Computed values

Q: What does WC give for tetragonal TaNbAl6 [#123] (under biaxial strain of +0.5% in the (001) plane)?
A: The DOS near EF (about ±0.2 eV) is 0.132 states/eV per atom.

Q: What does PBEsol give for rhombohedral TaCr3Si4 [#146] (uniaxial [0001] strain of +2%)?
A: The atomic volume is 12.9 Å^3/atom.

Q: What does PBEsol give for a 2D sheet of ZrSe3?
A: The cell length a is 3.722 angstrom, the unit-cell parameter b is 5.350 angstrom, the average nearest-neighbor distance is 2.550 angstrom, the thickness between the outermost atoms is 6.156 angstrom, the minimum first-shell coordination distance d_min of Zr is 2.725 angstrom and the d_max from Zr to its first coordination shell is 2.842 angstrom.

Task: estimate the PBE result for cubic CuAg3Cl4 [#215].
Answer: formation energy from the elements -0.45 eV/atom